Computed values

We ran GGA-PBE on Cs₂CoNiCl₆ in P3̄m1 and found that its bulk modulus is 15 GPa.